Simulation summary

Within r²SCAN, LaCu<sub>2</sub>F<sub>8</sub> [C2, #5] is found to have a states at the Fermi level per eV per atom of its element (La 5d) of 0.007, a states at the Fermi level per eV per atom of its element (La 4f) of 0.003, a states at the Fermi level per eV per atom of its element (Cu 3d) of 0.65 and a states at the Fermi level per eV per atom of its element (F 2p) of 0.060.
Within r²SCAN, BaPtZnSn<sub>2</sub> [P4/nmm, #129] is found to have a field gradient Vzz (Pt) of -8.02 ×10²¹ V/m² and a field gradient's asymmetry (Pt) of 0.00.
Ca<sub>4</sub>AgZn<sub>2</sub> [I4/mmm, #139] was studied in r²SCAN, where its formation energy equals -0.16 eV/atom.
CrNiIr<sub>2</sub> [I4/mmm, #139] was studied in r²SCAN, where its field gradient Vzz (Ir) equals 13.6 ×10²¹ V/m², its field gradient's asymmetry (Ir) equals 0.00, its quadrupole coupling size (Ir) equals 269 MHz and its highest NQR line (Ir) equals 134 MHz.
Conduction-band electrons in W<sub>3</sub>MoTe<sub>6</sub>Se<sub>2</sub> [P3m1, #156] was studied in HSE06 + spin-orbit coupling, where its highest power factor over relaxation time (300 K) equals 3.7 ×10¹⁰ W/(m K² s), its highest power factor over relaxation time (600 K) equals 7.5 ×10¹⁰ W/(m K² s) and its highest power factor over relaxation time (900 K) equals 10 ×10¹⁰ W/(m K² s).
Tl<sub>3</sub>BiSe<sub>4</sub> [R-3m, #166] was studied in r²SCAN+rVV10, where its field gradient Vzz (Bi) equals 1.28 ×10²¹ V/m², its field gradient's asymmetry (Bi) equals 0.00, its quadrupole coupling size (Bi) equals 13.0 MHz and its highest NQR line (Bi) equals 2.17 MHz.
The hydrogen interstitial (H<sub>i</sub>) in a-W<sub>25</sub>O<sub>75</sub> (arithmetic mean over sites, Fermi level at E<sub>V</sub>, with respect to molecular H<sub>2</sub>) was studied in HSE06 (remark: this method failed its lab check; a learned potential made the glass; the carrier often lies away from the defect), where its formation energy (charge 0) equals -0.48 eV and its formation energy (charge -1) equals 3.02 eV.
Within r²SCAN+rVV10, TaSe<sub>4</sub>Cl<sub>6</sub> [P-1, #2] is found to have an electron density of states mass of 3.3 m_e, an effective density of conduction states at 300 K of 1.5e+20 per cm³, a distance to the next conduction band of its spin of 0.07 eV, a hole mass of 6.3 m_e, a hole density of states mass of 5.0 m_e and an effective density of valence states at 300 K of 2.8e+20 per cm³.
TiFeGa [P-62m] was studied in r²SCAN + spin-orbit coupling, where its magnetic anisotropy constant equals 0.46 MJ/m³ and its magnetic anisotropy energy equals 0.12 meV per magnetic atom.
Within r²SCAN, MgAg4Au [C2/m] is found to have a field gradient Vzz (Au) of 6.97 ×10²¹ V/m² and a field gradient's asymmetry (Au) of 0.10.
Within r²SCAN + spin-orbit coupling, NaBa<sub>3</sub>RuIrO<sub>9</sub> [P6<sub>3</sub>mc, #186] is found to have an orbital moments (spins along c, Ru) of -0.007 μB, an orbital moments (spins along c, Ir) of -0.010 μB, an orbital moments (spins along a, Ru) of -0.010 μB and an orbital moments (spins along a, Ir) of -0.007 μB.
Within r²SCAN, Sc<sub>2</sub>Ru<sub>3</sub>Ir [P6<sub>3</sub>/mmc, #194] is found to have a quadrupole coupling size (Ru) of 18.2 MHz, a highest NQR line (Ru) of 5.33 MHz, a field gradient Vzz (Ir) of -16.0 ×10²¹ V/m², a field gradient's asymmetry (Ir) of 0.00, a quadrupole coupling size (Ir) of 316 MHz and a highest NQR line (Ir) of 158 MHz.
Within r²SCAN + spin-orbit coupling, tetragonal chromium monoboride is found to have a magnetic anisotropy constant of 0.042 MJ/m³ and a magnetic anisotropy energy of 0.0043 meV per magnetic atom.
Within r²SCAN+rVV10 with HSE06 band edges, a Co (0001)/LaScO<sub>3</sub> (010) (orthorhombic perovskite type) stack is found to have an electron barrier of 2.90 eV.
HfNiRhPt [Pmmm] was studied in r²SCAN, where its field gradient Vzz (Hf) equals -4.31 ×10²¹ V/m², its field gradient's asymmetry (Hf) equals 0.72, its quadrupole coupling size (Hf) equals 351 MHz and its highest NQR line (Hf) equals 71.0 MHz.
RuBi4I2 [I4/m] was studied in r²SCAN + spin-orbit coupling (remark: The undoped crystal's own electrons and holes change the coefficient by 10 μV/K or more up to 10¹⁹ per cm³ at 600 K and up to 10²⁰ at 900 K, and the second set's often at heavier doping and lower temperature too. Those values, of which some even have their sign reversed, hang on the gap, and on giving electrons and holes the same relaxation time. r2SCAN usually makes a gap too narrow. HSE06 gives these bands a gap of 0.83 eV), where its undoped conductivity over relaxation time (a, 300 K) equals 3.4e-05 ×10¹⁸ per Ω m s and its undoped conductivity over relaxation time (c, 300 K) equals 4.8e-05 ×10¹⁸ per Ω m s.
Li3Ce2USe6 [C2/m, #12] was studied in r²SCAN, where its other spins edge below the valence band top equals 1.78 eV and its other spins edge above the conduction band bottom equals 0.32 eV.
Within r²SCAN + spin-orbit coupling, Na<sub>2</sub>PtO<sub>3</sub> [Fddd, #70] is found to have a undoped conductivity over relaxation time (a, 900 K) of 4.8e-05 ×10¹⁸ per Ω m s, a undoped conductivity over relaxation time (b, 900 K) of 7.9e-05 ×10¹⁸ per Ω m s and a undoped conductivity over relaxation time (c, 900 K) of 5.9e-05 ×10¹⁸ per Ω m s.
Zr on Bi's site in AgBi4F13 [I-4] (in the growth that favours it most) was studied in r²SCAN with HSE06 band edges, where its formation energy with Fermi level at valence band top (charge +1) equals -1.67 eV.
LiTaO<sub>2</sub> [P6<sub>3</sub>/mmc, #194] was studied in r²SCAN + spin-orbit coupling, where its undoped Seebeck coefficient (900 K) equals 573 μV/K.
Sr<sub>2</sub>IrO<sub>5</sub> [Pnma, #62] was studied in r²SCAN + spin-orbit coupling, where its magnetic anisotropy constant equals 1.18 MJ/m³ and its magnetic anisotropy energy equals 0.79 meV per magnetic atom.
Within r²SCAN with HSE06 band edges, zirconium replacing lanthanum (ZrLa) in LaYZn2As2O2 [P4mm, No. 99] (remark: further charges may be stable) is found to have a transition level above valence band (+1/0) of 1.34 eV and a transition level below conduction band (+1/0) of 0.23 eV.
Within HSE06 + spin-orbit coupling, valence-band holes in monoclinic nickel diphosphide is found to have a Seebeck coefficient at 900 K (doping 1e+18 per cm³) of 658 μV/K, a Seebeck coefficient at 900 K (doping 1e+19 per cm³) of 500 μV/K, a Seebeck coefficient at 900 K (doping 1e+20 per cm³) of 311 μV/K and a Seebeck coefficient at 900 K (doping 1e+21 per cm³) of 161 μV/K.
Within HSE06 + spin-orbit coupling, In0.0625Al0.25Ga0.6875N/In0.3125Al0.6875N on GaN(0001) (remark: this method failed a lab check: barrier for holes) is found to have a hole barrier from the first layer into the second of 0.021 eV.